cubic lanthanum sesquioxide in Ia-3, Au interstitial (Au<sub>i</sub>) by HSE06 hybrid DFT (remark: this charge state isn't settled) => minimum Au–O interatomic distance in charge state +5 2.03 Å, minimum Au–O interatomic distance in charge state +3 2.03 Å, minimum Au–O interatomic distance in charge state +1 1.98 Å, minimum Au–O interatomic distance in charge state -3 2.53 Å
WO3 in P21/c, Au on W's site by HSE06 hybrid DFT (remark: this charge state isn't settled) => minimum Au–O interatomic distance in charge state +1 1.92 Å, off-centre displacement of the Au atom at charge +1 0.74 Å, minimum Au–O interatomic distance in charge state 0 1.92 Å, off-centre displacement of the Au atom at charge 0 0.73 Å, minimum Au–O interatomic distance in charge state -3 1.94 Å, off-centre displacement of the Au atom at charge -3 0.32 Å
lead zirconate titanate 50/50 in R3m, Au interstitial (Au<sub>i</sub>) by HSE06 hybrid DFT => minimum Au–O interatomic distance in charge state +5 1.99 Å, minimum Au–O interatomic distance in charge state +3 1.99 Å, minimum Au–O interatomic distance in charge state +1 2.06 Å, minimum Au–O interatomic distance in charge state -1 2.41 Å
cubic strontium titanium trioxide, Au atom occupying a Ti lattice site (Au<sub>Ti</sub>) by r2SCAN meta-GGA (remark: this charge state isn't settled) => minimum Au–O interatomic distance in charge state -1 1.99 Å, off-centre displacement of the Au atom at charge -1 0.02 Å
Mg1 O2 Zn1 in Pmc2<sub>1</sub>, Au atom occupying a Zn lattice site (Au<sub>Zn</sub>), atomically ordered alloy by r2SCAN meta-GGA => minimum Au–O interatomic distance in charge state +2 2.05 Å, off-centre displacement of the Au atom at charge +2 0.37 Å, minimum Au–O interatomic distance in charge state 0 2.05 Å, off-centre displacement of the Au atom at charge 0 0.56 Å